Within rev-vdW-DF2//r2SCAN+rVV10, the reaction Zr(CO)2* + 4 F* → Zr vacancy + ZrF4(CO)2(g) at a top Zr atom (originally bonded to 6 F) on non-crystalline ZrF$_4$ (lateral cell area of 1.39 nm²) (remark: not checked against measurements; one site of one small amorphous model) is found to have an E$_{des}$(etch product) of 2.46 eV.
The reaction Hf(SCH3)2* + 2 F* → Hf vacancy + HfF2(SCH3)2(g) at a top Hf atom (originally bonded to 6 F; already out on the surface, 6.3 Å from its lattice site) on fluorine-terminated m-HfO$_2$($\bar{1}$11) with a F surface density of 18.3 nm⁻² (for a reconstructed variant of the surface, lateral cell area 1.31 nm²) was studied in ωB97M-V//r2SCAN+rVV10 (remark: not checked against measurements; includes a rearrangement of the surface; the surface has many rebuilt forms, and lower ones may exist; the surface is metastable, as it has a lower form), where its E$_{des}$(etch product) equals 3.64 eV.
Within HSE06-D3(BJ)//r2SCAN+rVV10, the reaction Ag(OCH3)* → Ag vacancy + Ag(OCH3)(g) at a top Ag atom (originally bonded to 4 Cl) on (100) surface of AgCl (lateral cell area of 1.81 nm²) (remark: not checked against measurements; the whole slab distorted, so it may not be the real surface) is found to have an E$_{des}$(etch product) of 2.95 eV.
The reaction Al(CH3CN)2* + 3 F* → AlF3(CH3CN)2(g) at the added Al atom (originally bonded to 5 F) on α-AlF3(01-12) with one added AlF3 unit (1.92 nm² cell) was studied in HSE06-D3(BJ)//r2SCAN+rVV10 (remark: not checked against measurements; a state may be metastable), where its E$_{des}$(etch product) equals 3.74 eV.
Within HSE06-D3(BJ)//r2SCAN+rVV10, the reaction Zr(tfac)4* → Zr vacancy + Zr(tfac)4(g) (tfac = trifluoroacetylacetonate) at a top Zr atom (originally bonded to 6 F) on β-ZrF$_4$ (100) facet (lateral cell area of 1.54 nm²) (remark: not checked against measurements; a state may be metastable; crowded by its periodic images) is found to have an E$_{des}$(etch product) of 2.62 eV.
The reaction Pb(OCH3)2* → Pb vacancy + Pb(OCH3)2(g) at a top Pb atom (originally bonded to 7 F) on β-PbF$_2$ (111) facet (lateral cell area of 1.35 nm²) was studied in ωB97M-V//r2SCAN+rVV10 (remark: not checked against measurements; may include a rearrangement of the surface; the vacancy's form may be peculiar to r2SCAN+rVV10), where its E$_{des}$(etch product) equals 2.71 eV.
The reaction Ca(C2H5)2* → Ca vacancy + Ca(C2H5)2(g) at a top Ca atom (originally bonded to 7 F) on (111) surface of CaF$_2$ (lateral cell area of 1.52 nm²) was studied in RPBE//r2SCAN+rVV10 (remark: not checked against measurements), where its E$_{des}$(etch product) equals 3.34 eV.
The reaction Sn(tfac)4* → Sn vacancy + Sn(tfac)4(g) (tfac = trifluoroacetylacetonate) at a top Sn atom (originally bonded to 6 F) on (001) surface of SnF$_4$ (lateral cell area of 1.65 nm²) was studied in ωB97M-V//r2SCAN+rVV10 (remark: not checked against measurements; a state is an ion pair, not a neutral adsorbed molecule; a state may be metastable), where its E$_{des}$(etch product) equals 3.78 eV.
Within r2SCAN+rVV10, the reaction La(tfac)3* → La vacancy + La(tfac)3(g) (tfac = trifluoroacetylacetonate) at a top La atom (originally bonded to 9 F) on LaF3(0001) (1.33 nm² cell) (remark: not checked against measurements; a state may be metastable) is found to have an E$_{des}$(etch product) of 5.16 eV.
The reaction Sc(HCOO)* + 2 F* → Sc vacancy + ScF2(HCOO)(g) at a top Sc atom (originally bonded to 6 F) on sixfold-coordinated site on ScF$_3$(100) (lateral cell area of 1.62 nm²) was studied in ωB97M-V//r2SCAN+rVV10 (remark: not checked against measurements; includes a rearrangement of the surface; the vacancy's form may be peculiar to r2SCAN+rVV10), where its E$_{des}$(etch product) equals 5.04 eV.
The reaction NiBr* + F* → Ni vacancy + NiFBr(g) at a top Ni atom (originally bonded to 5 F) on NiF2(110) (1.20 nm² cell) was studied in rev-vdW-DF2//r2SCAN+rVV10 (remark: not checked against measurements; a state may be metastable; its electronic state is in doubt), where its E$_{des}$(etch product) equals 3.56 eV.
The reaction Al(CF3COO)* + 2 F* → Al vacancy + AlF2(CF3COO)(g) at a top Al atom (originally bonded to 3 F and 3 O) on fluorinated α-Al$_2$O$_3$(0001) with 10.2×10¹⁴ F/cm² (for a reconstructed variant of the surface, lateral cell area 1.37 nm²) was studied in rev-vdW-DF2//r2SCAN+rVV10 (remark: not checked against measurements; the surface has many rebuilt forms, and lower ones may exist), where its E$_{des}$(etch product) equals 4.78 eV.